Q: What does DFT-r2SCAN give for a Zn atom (bonded to 5 O; 4.00 Å from the defect) at an O vacancy (charge 0; the missing O was bonded to 1 Ga and 2 Zn; nearest metals Zn at 1.3 Å, Ga at 1.6 Å, Zn at 2.2 Å, Zn at 3.4 Å and Ga at 3.4 Å) in amorphous gallium zinc oxide with an atomic Ga:Zn ratio of 1:2 (remark: not checked against measurements; a learned potential made the glass; with the core hole its sign may differ)?
A: The initial-state chemical shift of the Zn 1s binding energy from its mean in the defect-free film is 0.03 eV and the initial-state zinc 1s core-electron binding energy minus that of the same atom without the defect is 0.14 eV.